DFT results

| compound | symmetry | method | lowest ω_opt(Γ) (< 0 if imaginary) [cm^-1] | average lattice thermal conductivity at 300 K [W/(m·K)] | isotropic average of the lattice thermal conductivity tensor at 300 K in the absence of isotopic disorder [W/(m·K)] |
|---|---|---|---|---|---|
| Ba3SSe2 | Immm | r2SCAN | 68.40 | 4.824 | 4.872 |